Relaxed structures from a DFT study of a recoiling In atom in InGaAs2; CuAu-ordered zinc blende structure, bonded to 4 As, 144-atom cell at 0 K, 47° from pointing at a bonded neighbour, on a line that passes 1.1 Å from the As atom 4.7 Å ahead

They can include metastable forms, forms that only their symmetry keeps from distorting, and reference structures, such as a clean host or a free molecule. Many lattices were held, and may come from another functional. Learned potentials proposed many of the starting structures, and made any amorphous part.

A supercell after a recoil (72 As, 36 Ga and 36 In atoms), relaxed in r2SCAN:
144
Lattice="12.4592 0 11.8422 0 12.4592 11.8422 -12.4592 0 11.8422" pbc="T T T"
As -2.031 0.006 4.419
In -4.099 0.003 6.022
In -0.054 4.179 6.119
As -4.115 2.074 7.621
As 0.056 2.065 7.631
As 4.197 2.063 7.642
As 0.063 6.29 7.636
Ga -6.183 1.912 9.023
Ga -2.047 2.073 8.977
Ga 2.119 2.101 9.011
Ga 6.275 2.097 9.009
Ga -2.031 6.255 8.985
Ga 2.12 6.302 9.045
As 10.471 0.01 10.349
As -6.141 4.111 10.286
As -2.016 4.171 10.324
As 2.118 0.007 10.351
As 6.29 0.008 10.353
As 2.129 4.187 10.353
As 6.272 4.183 10.352
As -1.999 8.321 10.356
As 2.152 8.381 10.368
As -9.989 0.03 10.531
As -6.52 0.014 10.533
In 0.023 0.017 11.935
In 4.202 0.021 11.941
In 8.392 0.022 11.932
In -4.098 4.183 11.912
In 0.045 4.179 11.944
In 8.358 4.177 11.941
In -4.08 8.343 11.936
In 4.201 4.216 11.961
In 0.082 8.347 11.96
As -8.38 1.969 13.428
As -3.92 2.035 13.375
As 0.09 2.093 13.53
As 4.211 2.105 13.531
As 8.343 2.095 13.532
As -4.083 6.252 13.522
As 0.059 6.251 13.542
As 4.203 6.318 13.517
As 0.088 10.431 13.534
In -6.046 1.877 14.849
Ga -8.27 3.987 14.808
Ga 2.254 10.366 14.801
Ga -10.483 1.962 14.876
Ga -1.975 2.066 14.882
Ga 2.147 2.088 14.904
Ga 6.279 2.086 14.902
Ga 10.411 2.067 14.89
Ga 2.146 6.245 14.901
Ga 6.259 6.221 14.902
Ga -2.011 6.262 14.902
Ga -6.112 6.377 14.913
Ga -1.988 10.404 14.874
As -2.042 4.159 16.239
As 10.436 4.16 16.25
As 2.137 8.325 16.242
As -2.029 0.003 16.257
As 2.132 0.018 16.267
As 6.272 0.026 16.272
As -10.363 4.167 16.26
As 2.126 4.165 16.26
As 6.277 4.152 16.264
As -6.205 4.259 16.295
As -2.028 8.336 16.257
As 6.273 8.28 16.255
As -6.179 8.393 16.293
As 2.117 12.411 16.273
In 0.066 8.319 17.83
In 4.199 8.302 17.847
In 0.045 0.006 17.859
In 4.2 0.016 17.888
In 4.198 4.136 17.868
In 8.349 4.146 17.871
In -4.014 4.166 17.949
In 0.047 4.15 17.859
In 8.339 8.312 17.852
In -8.262 8.384 17.887
In -4.085 8.358 17.879
In 0.042 12.453 17.858
In 4.173 12.451 17.884
In -8.287 4.215 18.021
As 0.031 6.246 19.434
As -4.115 2.061 19.476
As 0.054 2.078 19.453
As 4.199 2.088 19.477
As 4.196 6.23 19.451
As 8.358 6.237 19.453
As -8.27 6.325 19.51
As -4.122 6.275 19.475
As -8.257 10.42 19.495
As -4.126 10.414 19.487
As 0.053 10.377 19.451
As 4.192 10.37 19.472
As 8.37 10.36 19.488
Ga -2.007 2.073 20.82
Ga -2.025 6.248 20.828
Ga 2.109 6.22 20.789
Ga 6.273 6.212 20.805
Ga -2.027 10.395 20.799
Ga 2.119 10.39 20.823
Ga 6.277 10.396 20.82
Ga 10.453 10.397 20.832
Ga 2.12 1.921 20.86
Ga -6.186 6.29 20.875
Ga -10.319 10.534 20.913
Ga -6.193 10.525 20.909
As 2.05 4.127 22.109
As -2.034 4.162 22.175
As -2.056 8.324 22.181
As 2.089 8.293 22.174
As 6.303 8.295 22.174
As -6.212 8.371 22.201
As -2.04 12.454 22.17
In 4.172 4.093 23.58
In -4.239 12.402 23.615
In 4.196 8.391 23.699
In -12.247 12.432 23.656
In 0.041 4.153 23.78
In -4.138 8.344 23.79
In 0.014 8.335 23.774
In -8.257 8.525 23.87
As -8.246 10.764 25.222
As -0.024 2.039 25.319
As 0.006 6.245 25.36
As 4.196 6.215 25.38
As -4.118 6.25 25.379
As -4.148 10.425 25.372
As 0.028 10.401 25.377
As 4.2 10.385 25.388
As 8.371 10.41 25.377
Ga 2.034 6.335 26.745
Ga -6.309 10.301 26.654
Ga -2.074 10.397 26.715
Ga 2.102 10.419 26.735
Ga 6.298 10.438 26.738
Ga -2.057 6.258 26.751
As -2.035 8.332 28.106
As 2.12 8.362 28.129
As -6.177 12.247 28.219
In 0.029 8.367 29.719
In -4.072 12.427 29.738
As 0.075 10.42 31.331
